Compound & Symmetry & Case & Functional & Remark & Result \\
\hline
Pd3Ga2B & Pmm2 & - & PBEsol & - & D(E) averaged from about 0.2 eV below to about 0.2 eV above E$_F$ 0.330 states/eV per atom; G$_{VRH}$ 47.38 GPa; E$_{VRH}$ 129.8 GPa; free-carrier plasma energy averaged over all directions 5.403 eV; mean ρ$_0$ × λ over crystal directions 12.21 10⁻¹⁶ Ω m²; Poisson's ratio from the Hill-averaged bulk and shear moduli 0.370 \\
InGa & P4/mmm & - & HSE12s & - & D(E) averaged from about 0.2 eV below to about 0.2 eV above E$_F$ 0.362 states/eV per atom \\
ZrAl3-type Pd3In & I4/mmm & - & r2SCAN+SOC & doubtful: the average over energy may be far from the value at the Fermi level itself, and can even change the other way & D(E) averaged from about 0.2 eV below to about 0.2 eV above E$_F$ 0.300 states/eV per atom \\
TaW$_2$MoAs$_4$ & Amm2, no. 38 & - & OFR2 & - & D(E) averaged from about 0.2 eV below to about 0.2 eV above E$_F$ 0.408 states/eV per atom \\
Nb$_2$Si & P6$_3$/mmc, no. 194 & same cell size and shape as Hf$_2$Si & PBEsol & - & D(E) averaged from about 0.2 eV below to about 0.2 eV above E$_F$ 0.931 states/eV per atom; free-carrier plasma energy averaged over all directions 4.463 eV; ħω_p,ab 4.497 eV; Drude plasma energy ħω_p along the c axis 4.394 eV; mean ρ$_0$ × λ over crystal directions 10.20 10⁻¹⁶ Ω m²; bulk resistivity × MFP, basal plane 9.181 10⁻¹⁶ Ω m² \\
CoB & Pnma, no. 62 & [001]–[010] shear strain: +1.5% & r²SCAN & - & D(E) averaged from about 0.2 eV below to about 0.2 eV above E$_F$ 0.193 states/eV per atom; energy difference ΔE with respect to the unstrained lattice 1.209 meV atom⁻¹; τ 3.403 GPa \\
La$_2$PtSi$_3$ & Imm2, no. 44 & - & TM & - & D(E) averaged from about 0.2 eV below to about 0.2 eV above E$_F$ 0.449 states/eV per atom \\
tetragonal SrCuO$_2$ & - & - & r²SCAN & - & D(E) averaged from about 0.2 eV below to about 0.2 eV above E$_F$ 0.174 states/eV per atom; ⟨v$_F$⟩ 6.893 10⁵ m/s \\
Si$_2$MoVN$_4$ & P3m1, no. 156 & - & TM & - & D(E) averaged from about 0.2 eV below to about 0.2 eV above E$_F$ 0.277 states/eV per atom \\
ZrTiTe4 & P2/m & -3% uniaxial strain along [001] & rVV10 & doubtful & D(E) averaged from about 0.2 eV below to about 0.2 eV above E$_F$ 0.388 states/eV per atom \\
RuPt3 & Pmmm & - & rSCAN & - & D(E) averaged from about 0.2 eV below to about 0.2 eV above E$_F$ 1.290 states/eV per atom \\
ordered Si$_{1.5}$Ge$_{0.5}$C & I-4m2, no. 119 & under biaxial strain of -1.5% in the (100) plane & PBEsol & - & D(E) averaged from about 0.2 eV below to about 0.2 eV above E$_F$ 0.186 states/eV per atom; free-carrier plasma energy averaged over all directions 4.476 eV; mean ρ$_0$ × λ over crystal directions 19.46 10⁻¹⁶ Ω m²; energy difference ΔE with respect to the unstrained lattice 5.410 meV atom⁻¹; average in-plane normal stress (+ tensile, − compressive) -4.253 GPa \\
Zr$_2$RuRh & Fm-3m, no. 225 & - & LDA (VWN) & - & D(E) averaged from about 0.2 eV below to about 0.2 eV above E$_F$ 0.780 states/eV per atom; ⟨v$_F$⟩ 4.018 10⁵ m/s \\
Nb$_2$Co & I4/mcm, no. 140 & under biaxial strain of -1.5% in the (110) plane & r2SCAN+rVV10 & - & D(E) averaged from about 0.2 eV below to about 0.2 eV above E$_F$ 0.845 states/eV per atom; energy difference ΔE with respect to the unstrained lattice 5.233 meV atom⁻¹; average in-plane normal stress (+ tensile, − compressive) -3.901 GPa \\
Ag3PdNi & P2/m & at 16 GPa & HSE12 & - & D(E) averaged from about 0.2 eV below to about 0.2 eV above E$_F$ 0.216 states/eV per atom \\
LiGaSn & Fmmm, no. 69 & - & r²SCAN & - & D(E) averaged from about 0.2 eV below to about 0.2 eV above E$_F$ 0.246 states/eV per atom; free-carrier plasma energy averaged over all directions 3.804 eV; mean ρ$_0$ × λ over crystal directions 25.44 10⁻¹⁶ Ω m² \\